Simulation summary

formula; symmetry; functional; result
C8H9N3O; P-1; r2SCAN+rVV10; "mean atoms-in-molecules (AIM) basin volume for C 8.9 Å^3; mean atoms-in-molecules (AIM) basin volume for H 6.1 Å^3; mean atoms-in-molecules (AIM) basin volume for O 17.1 Å^3; mean atoms-in-molecules (AIM) basin volume for N 14.8 Å^3"
cubic Fe1 Ga3 Sc1; Pm-3m, No. 221; DFT (r2SCAN); "mean atoms-in-molecules (AIM) basin volume for Sc 11.1 Å^3; mean atoms-in-molecules (AIM) basin volume for Fe 14.1 Å^3; mean atoms-in-molecules (AIM) basin volume for Ga 17.5 Å^3"